1. hexagonal Ni₄LaCaGe₂(112̄0) surface (space group P6̄m2), slab thickness = 4.1 Å: PBEsol calculated band gap 0.00 eV